scission of TiI* into Ti* and I* on a Ti₅Si₃(0001) surface exposing both Si and Ti was studied in RPBE//rev-vdW-DF2 (remark: its magnetic state may differ from rev-vdW-DF2's; the saddle has no imaginary mode on a rigid slab), where its activation barrier from the adsorbed reactant equals 0.17 eV.
Within r²SCAN+rVV10//rev-vdW-DF2, Ru(CH₂CHCHCH₂)(CO)* → Ru(CO)* + CH₂CHCHCH₂* on Ru(0001) (remark: the same calculation in rev-vdW-DF2 missed its lab check) is found to have an activation barrier from the adsorbed reactant of 0.59 eV.
cyclo[CH(SiI₃)CHCHCHCH]* -> (Cp)* + SiI₃* on Si-terminated Mo₃Si(110) was studied in RPBE//rev-vdW-DF2, where its activation barrier from the adsorbed reactant equals 0.94 eV and its energy of the transition state relative to the gas-phase reactant equals 0.36 eV.
Within RPBE//rev-vdW-DF2, CCCCC(a) → CCC(a) + C2(a) at the Si-terminated CoSi₂(111) surface (remark: the surface itself rearranges) is found to have an activation barrier from the adsorbed reactant of 1.49 eV.
Within rev-vdW-DF2, CH₂NC(a) → CH₂(a) + CN(a) on the (110) face of CsCl-prototype RuSi terminated by both Ru and Si (remark: this method missed its lab check) is found to have an activation barrier from the adsorbed reactant of 0.96 eV.
Within optB88-vdW//rev-vdW-DF2, Si₂H₆(a) → SiH₃SiH₂(a) + H(a) on the Si-terminated (112) face of the tetragonal polymorph of MoSi₂ (remark: the same calculation in rev-vdW-DF2 missed its lab check) is found to have an activation barrier from the adsorbed reactant of 0.50 eV and an energy of the transition state relative to the gas-phase reactant of 0.03 eV.
Ti(CH₃CH(CH₃)O)(NH₃)* → Ti(NH₃)* + CH₃CH(CH₃)O* on the N/Ti-terminated TiN(100) surface was studied in rev-vdW-DF2 (remark: this method missed its lab check; the top lies below the separated reactants or products), where its activation barrier from the adsorbed reactant equals 1.08 eV.
Within RPBE//rev-vdW-DF2, the elementary step *AlH₂(N(CH₃)₂) → *AlH₂ + *N(CH₃)₂ on the Al termination of Al₃Ta(110) is found to have an activation barrier from the adsorbed reactant of 0.93 eV and an energy of the transition state relative to the gas-phase reactant of -0.64 eV.